Calculated properties

compound  symmetry  system  functional  κL along c at 300 K (HSE06, phonon BTE) [W/(m K)]
Be2CuBS4  I-42m  temperature: 300  DFT-HSE06  22.08